First-principles data

Calculations on neutral Sb(Te) (site 5 of 5) in Ge₂InSbTe₅ (P3m1) (36-atom cell) with rVV10 yield a N(E) within ~0.4 eV of E_F of 0.330 states/eV per atom.

Experimentally, Al (Fm-3m) has a Poisson's ratio of 0.33 (cast), a longitudinal speed of sound of 6400 m/s (298 K), a transverse speed of sound of 3.04 km/s (298 K, rolled) and a Debye temperature of 428 K (referred to 0 K). With DFT (PBE), we obtain for Al a ν_VRH of 0.345, a longitudinal sound velocity v_l (polycrystalline) of 6.445 km/s, a polycrystalline transverse sound velocity of 3.134 km/s and a θ_D from elastic constants of 411.6 K.

With DFT (PBE), we obtain for RuCu₂Al₆ (10-10) (P-3m1) (14.1 Å film) a workfunction of 4.4 eV.

Experimentally, GaN (P63mc) has a band gap of 3.45 eV (wurtzite, 298 K). With HSE06@PBE, we obtain for wurtzite GaN (P63mc) a calculated minimum direct band gap of 3.194 eV.

Calculations on N(C) in rocksalt VC (1 in 16) with DFT (r2SCAN) yield a cell parameter a of 4.146 Å, a mean dopant-site bond length (CN = 6) of 2.132 Å and a volume change per atom of -0.134 %.

Calculations on SnGe₂SiO₈ (P-1) with r²SCAN+D3(BJ) yield a formation enthalpy of -2.1 eV/atom.

With DFT (PBEsol), we obtain for Ta₃CP₂ (R32) (remark: doubtful) a N(E) within ~0.4 eV of E_F of 0.552 states/eV per atom.

With hybrid DFT (HSE06), we obtain for Li₂PbTa₂O₇ (I4/mmm) a calculated bandgap of 3.5 eV.

With PET-OMat-S (machine-learned potential), we obtain for GeSi₃C₃Sn (P3m1) a G_Hill of 78.73 GPa, a VRH Young's modulus of 196.2 GPa, an elastic constant C11 of 215.7 GPa, an elastic constant C12 of 69.03 GPa, an elastic constant C13 of 76.53 GPa and an elastic constant C33 of 299.1 GPa.

Calculations on neutral Bᵢ in LiBC₅ (Amm2) (28-atom cell) with DFT (PBEsol) yield a N(E) within ~0.4 eV of E_F of 0.091 states/eV per atom.

With DFT (r2SCAN), we obtain for neutral Siᵢ in beta-Si₃N₄ (28-atom cell, Si-rich) (remark: doubtful: it includes the strain energy of another functional's geometry) a formation energy E_f of 7.1 eV.

With DFT (PBEsol), we obtain for a 2D slab of PdPt₂SeS₅ (remark: doubtful: the cell and its end members may not have kept one structure) an enthalpy of mixing from the two-dimensional end members Pt₃SeS₅ and Pd₃SeS₅ of the same structure type of 0.321 meV/atom.

With DFT (PBE), we obtain for Ga(Si) (site 2 of 4) in type-VIII clathrate Si (1 in 46) a cell parameter a of 10.12 Å, a mean dopant-site bond length (CN = 4) of 2.443 Å and a volume change per atom of 0.449 %.

Calculations on Al(Zr) (4-fold site) in spinel Zr₃N₄ (16.7% Al) with DFT (r2SCAN) yield a net μ_spin per cell of 1 Bohr magnetons and a maximum local spin moment of 0.117 Bohr magnetons.

Calculations on neutral Te(Se) (site 2 of 3) in Hf₄S₂Se₃Te₃ (P3m1) (36-atom cell) with PBE+D3(BJ) yield a N(E) within ~0.4 eV of E_F of 0.228 states/eV per atom.

With PBE+D3(BJ), we obtain for a 2D slab of HfVSe₂Te₂ (Pm) (1 layer) a N(E) within ~0.2 eV of E_F of 0.490 states/eV per atom, a spin polarization near the Fermi level of 63.88 % and a maximum local spin moment of 1.458 Bohr magnetons.